nickel cobalt gallium oxide Ni4Co4Ga3O16 [P-4m2], (001)-oriented surface, slab: large / DFT (r2SCAN) / r²SCAN adsorption energy of OH 0.53 eV / r²SCAN adsorption energy of OOH 3.30 eV / E_ads(OH) − E_ads(OOH) (r2SCAN) -2.77 eV
Ti2CN [R-3m], (10-14) surface, slab: large / DFT (r2SCAN) / r²SCAN adsorption energy of OH -0.53 eV
zinc titanium nitride ZnTi3N2 [P6_3/mmc], (10-10)-oriented surface / DFT (r2SCAN) / r²SCAN adsorption energy of OH -2.41 eV / DFT-r2SCAN adsorption energy of atomic chlorine -2.83 eV / r²SCAN adsorption energy difference ΔE_Cl − ΔE_OH -0.42 eV
iron aluminum boride FeAl2B2 [P4/mbm], (201)-oriented surface / DFT (r2SCAN) / r²SCAN adsorption energy of OH -0.98 eV